Compound & Symmetry & Method & Result \\
\hline
Zr$_{2}$Au$_{6}$In & C2/m & DFT-r2SCAN & (ρλ)_max (worst transport axis) 27.9 ×10⁻¹⁶ Ω m² \\
Cs$_{2}$Li$_{2}$SiO$_{4}$ & P-1 & r2SCAN + SOC & r2SCAN band gap with spin-orbit coupling 4.66 eV \\
Pt$_{12}$In$_{3}$Sn & P4/mmm & DFT-r2SCAN & (ρλ)_max (worst transport axis) 17.5 ×10⁻¹⁶ Ω m² \\
Ca$_{6}$AuIn$_{5}$ & Cmmm & DFT-r2SCAN & unscreened Drude plasma energy 5.17 eV; lowest unscreened intraband plasma energy over electric-field directions 5.12 eV; first (lowest) plasmon energy 10.70 eV; localized surface plasmon resonance quality factor −ε$_{1}$/ε$_{2}$ at 633 nm 0.72; solar absorptance of an opaque sample 32 %; T$_{lum}$ (film thickness 10 nm) 38 % \\
BaPtSn2Si & I4mm & DFT-r2SCAN & (ρλ)_max (worst transport axis) 22.8 ×10⁻¹⁶ Ω m² \\
Am$_{5}$Tc$_{2}$O$_{12}$ & C2/m & DFT-r2SCAN & mean atomic volume 14.0 Å^3/atom \\
Ti$_{2}$Mo$_{2}$C$_{3}$ & C2/m & DFT-r2SCAN & per-atom electron population of the occupied Ti(3d) states 2.8; barycentre of the filled part of the Ti 3d band referenced to the Fermi energy -3.19 eV; per-atom electron population of the occupied Mo(4d) states 5.0; barycentre of the filled part of the Mo 4d band referenced to the Fermi energy -3.42 eV; per-atom electron population of the occupied C(2p) states 3.2; barycentre of the filled part of the C 2p band referenced to the Fermi energy -4.37 eV \\
Na3BO3 & P21/c & DFT-r2SCAN & density-of-states mass of conduction electrons 0.52 mₑ; CB effective density of states at 300 K 9.3e+18 per cm³; E$_{CB2}$ − E$_{CB1}$ 2.25 eV; effective hole mass 10 mₑ; m*$_{DOS}$,h 12 mₑ; valence band effective density of states N$_{v}$ at 300 K 1.1e+21 per cm³ \\
PdAu$_{6}$Zn & I4/mmm & DFT-r2SCAN & Drude plasma energy ħΩ_p 7.24 eV; rms electron group velocity at E$_{F}$ 10.2 ×10⁵ m/s; resistivity–mean free path product (ρλ) 10.2 ×10⁻¹⁶ Ω m²; lowest Drude plasma frequency 7.07 eV; largest principal value of ω$_{p}$ 7.32 eV; ρλ along the most favorable axis 10.1 ×10⁻¹⁶ Ω m² \\
V$_{3}$CrAl & C2/m & DFT-r2SCAN & per-atom electron population of the occupied V(3d) states 3.9; barycentre of the filled part of the V 3d band referenced to the Fermi energy -1.46 eV; per-atom electron population of the occupied Cr(3d) states 5.2; barycentre of the filled part of the Cr 3d band referenced to the Fermi energy -1.75 eV; per-atom electron population of the occupied Al(3p) states 2.6; barycentre of the filled part of the Al 3p band referenced to the Fermi energy -2.78 eV \\
Cs2CeS3 & Cmcm & r2SCAN+rVV10 & calculated band-gap energy 1.39 eV \\
IrPt$_{7}$ & Fm-3m & DFT-r2SCAN & interband part of Im ε(ω) at a photon energy of 3 eV 11; interband part of Im ε(ω) at a photon energy of 5 eV 4.3 \\
Ag$_{5}$Zn$_{4}$Ga & P4/mmm & DFT-r2SCAN & d$_{NN}$(Ag–Zn) 2.71 Å; d$_{NN}$(Ag–Ga) 2.81 Å \\
Ta$_{3}$VMo & C2/m & DFT-r2SCAN & shortest V–V bond length 2.63 Å; d$_{NN}$(Ta–Mo) 2.69 Å \\
CsKCeS$_{3}$ & C2/c & r2SCAN+rVV10 & mean atomic volume 34.0 Å^3/atom \\
Ag2PdBr8 & C2/m & r2SCAN+rVV10 shifted to the HSE06 gap & static refractive index n(0) 2.57; electronic dielectric constant 6.61; n(589 nm) 3.65; birefringence in the long-wavelength limit 0.786; optical birefringence at 589 nm 2.297; optical absorption edge at 1 μm⁻¹ (direct transitions only) 1.50 eV \\